{"compound": "Sc4GeC2Bi", "space_group": "P-6m2", "system": "boron-on-carbon substitution, 1 in every 8 substituted", "method": "r²SCAN", "remark": "doubtful: the cells may differ in a second way, such as a distortion that only some of them made, so their differences needn't come from the stated change", "substitutional energy [eV]": 1.58}
{"compound": "α-cristobalite GeO2", "space_group": "P41212", "system": "P substituting for O, 1 in 16", "method": "SevenNet-0 (machine-learned potential)", "substitutional energy [eV]": 3.83}